DFT results

Sr₂PtCoSi₂ [P4̄m2]
functional: DFT-PBEsol
mean atomic volume: 22.6 Å^3/atom

COSe [R3m]
functional: DD-r2SCANH
calculated direct band gap: 7.596 eV

TaPtSi [Pnma], -0.75% biaxial strain in the (001) plane
functional: DFT-PBEsol
mean atomic volume: 14.8 Å^3/atom

Zr₄Te₅S [C2/m]
functional: rMGGAC
remark: doubtful
D(E) averaged from about 0.2 eV below to about 0.2 eV above EF: 0.335 states/eV per atom

TiSiO₄ [Cmmm]
functional: GW (G0W0@HSE06)
calculated direct band gap: 3.299 eV

Co₃Ni [P6̄m2], at 16 GPa
functional: DFT-PBEsol
mean atomic volume: 9.8 Å^3/atom

C₁₀H₈ClN₃ [P1̄]
functional: PBEsol+D3
remark: doubtful
hole conductivity effective mass (directional harmonic mean): 4.512 m₀

BaSr₃Au₄Pb₄ [C2/m], on the lattice of BaSr3Au4Sn4
functional: DFT-PBEsol
D(E) averaged from about 0.4 eV below to about 0.4 eV above EF: 0.534 states/eV per atom